DFT results

According to transition-state theory on PBEsol, a single Ir adatom on Al(111) under 1.5% of biaxial tension (remark: not checked against measurements; the adatom is metastable, as it's lower once it enters or rearranges the surface; it's partly embedded in the top layer; the prefactor is assumed, and may be tenfold off; only a scale, as the barrier is under 3 kT) has a surface exchange rate per path for the adatom at 25 °C of 4.2e+12 s⁻¹, a surface exchange rate per path for the adatom at 100 °C of 5.7e+12 s⁻¹, a surface exchange rate per path for the adatom at 250 °C of 8.7e+12 s⁻¹ and a surface exchange rate per path for the adatom at 400 °C of 1.2e+13 s⁻¹.
At the transition-state theory on r2SCAN+rVV10 level, a single Co adatom on Ta(110) with Zn in a quarter of its top layer (remark: not checked against measurements; functionals disagree on its spin; the added element's arrangement is assumed; the prefactor is assumed, and may be tenfold off) shows a surface exchange rate per path for the adatom at 25 °C of 0.0027 s⁻¹, a surface exchange rate per path for the adatom at 100 °C of 3.2 s⁻¹, a surface exchange rate per path for the adatom at 250 °C of 10000 s⁻¹ and a surface exchange rate per path for the adatom at 400 °C of 920000 s⁻¹.